Simulation summary

MnVP (P4/nmm), +3% biaxial strain parallel to (110), zero out-of-plane strain
functional: DFT (PBE)
remark: doubtful
mean NN distance: 2.420 Å
shortest V–X distance (X in the first shell): 2.478 Å
longest V bond length in the first coordination shell: 2.772 Å

ScYN2 (Cm)
functional: LAK
remark: doubtful: it includes the strain energy of another functional's geometry
heat of formation: -1.9 eV per atom